Simulation summary

Compound; Space group; System; Functional; Remark; Result; experiment
tetragonal ordered In0.5Ga0.5N; P-4m2, no. 115; neutral vacancy on the In sublattice, 32 atoms/cell; optB86b-vdW; -; "net spin moment of the cell 3 μB; largest spin moment on one atom 0.424 μB"; -
tetragonal Fe; I4/mmm, no. 139; neutral monovacancy, pure-element reservoirs, 32-atom supercell; PET-OMat-S (machine-learned potential); doubtful; formation energy 1.87 eV; Fe (α, Im-3m): vacancy formation energy 1.6 eV (paramagnetic)
rhombohedral ScFeO3; R32, no. 155; neutral vacancy on the O sublattice (next to 2 Fe and 2 Sc), 40 atoms/cell; GGA-PBEsol; -; "mean outward shift of the defect site's first shell of neighbours 0.075 Å; largest shift of a host atom 0.153 Å"; -
monoclinic Hf3Ge2SiN8; C2/m, no. 12; -; GGA-PBEsol; -; electron effective mass 0.48 electron masses; -
rhombohedral ZnGeBr6; R3, no. 146; two-dimensional (2D) nanosheet, 1 ML; PBE+D3(BJ); -; electron affinity 5.44 eV; -
GaAlN2; Pmn21; (100) surface, 9.5 Å film; HSE06@PBE; -; calculated smallest direct gap 3.569 eV; -
rhombohedral ordered InP0.4As0.6; R3m, no. 160; -; MACE-MPA-0+D3(BJ) (machine-learned potential); -; volume 27.6 Å³ per atom; -
rhombohedral PbPTe3; R-3, no. 148; two-dimensional (2D) nanosheet, thickness of 2 layers; rSCAN; -; electron affinity 4.12 eV; -
rhombohedral ordered Sn0.5Ge0.5S0.5Te0.5; R3m, no. 160; (11-20) slab, t_film = 8.2 Å; GGA-PBEsol; -; surface energy 0.30 J/m²; -
L10 PtNi; P4/mmm, no. 123; (110) slab, t_film = 9.6 Å; LDA (VWN); -; magnetic moment 0.51 μB per atom; -
cubic AlCu2Ni; F-43m, no. 216; (110) slab, t_film = 4.0 Å; EAM (force field); -; surface energy 1.42 J/m²; -
zinc-blende SiGe; F-43m; Mn substituting for Si, 1 in 16; r²SCAN; -; "net spin moment of the cell 3 μB; largest spin moment on one atom 3.715 μB"; -
rhombohedral ordered Mg0.5Zn0.5O; R3m, no. 160; neutral vacancy on the Mg sublattice, 28 atoms/cell; GGA-PBE; -; "net spin moment of the cell 2 μB; largest spin moment on one atom 0.374 μB"; -
ordered ZrSnSe0.5S3.5; -; two-dimensional (2D) nanosheet; LDA; -; ionization energy 6.65 eV; -
SnHf3O8; Immm; -; r²SCAN; -; electron effective mass 0.54 electron masses; -
orthorhombic MgNaF3; Pnma, no. 62; (100) slab, t_film = 5.5 Å; GGA-PBE; -; ionization energy 7.54 eV; -